SrCu3Si2 [C2/m] | DFT (r2SCAN) | DOS at EF: 0.40 per eV per atom
AuY4Ge8 [Pmm2, No. 25] | DFT (r2SCAN) | DOS at EF: 0.27 per eV per atom
L12 Fe3Pt [Pm-3m] | DFT (r2SCAN) | DOS at EF: 0.93 per eV per atom
ordered Mg0.2Hg0.8Se [P3m1, No. 156] | r2SCAN+rVV10 | DOS at EF: 0.006 per eV per atom
Al4Au2Sr3 [C2/m, No. 12] | DFT (r2SCAN) | DOS at EF: 0.49 per eV per atom
LaAgZn3 [P63/mmc] | DFT (r2SCAN) | DOS at EF: 0.54 per eV per atom
Ni3Hf2 [I4/mmm, No. 139] | DFT (r2SCAN) | DOS at EF: 0.47 per eV per atom
IrPuRbO6 [C2/m, No. 12] | r2SCAN+U | DOS at EF: 0.12 per eV per atom
Sc2ZrZn [P4/mmm] | DFT (r2SCAN) | DOS at EF: 0.92 per eV per atom
ordered In0.2Ga0.4Al0.4 [C2/m, No. 12] | DFT (r2SCAN) | DOS at EF: 0.32 per eV per atom
Ga2Pd2YSr [P-3m1, No. 164] | DFT (r2SCAN) | DOS at EF: 0.59 per eV per atom
Ru5Ta4Ge [P4/mmm, No. 123] | DFT (r2SCAN) | DOS at EF: 0.71 per eV per atom